In-Sn compound In5Sn2 (space group #12), +1% uniaxial strain along [100] / r2SCAN / lattice constant a 11.04 Å / lattice constant b 4.768 Å / lattice constant c 7.176 Å / density 7.182 g/cm³ / mean distance to the nearest neighbour 3.270 Å / shortest distance from Sn to its first shell of neighbours 3.231 Å
magnesium thallium aluminum telluride MgTlAlTe4 (space group #82) / mTASK / mean electron mass 0.36 electron masses
thallium scandium fluoride TlScF6 (space group #148) / SevenNet-0 (machine-learned potential) (remark: doubtful: it relaxed to a cell whose proportions differ from the given one's by over 8%) / volume 18.3 Å³ per atom
C5H4I2OS2 (space group C2/c) / SevenNet-0+D3(BJ) (machine-learned potential) (remark: without LO-TO splitting) / top optical phonon 3101 cm⁻¹